First-principles data

With OFR2, we obtain for ReWTe4 [P-3m1] a magnetic moment of 0.1 μB/atom.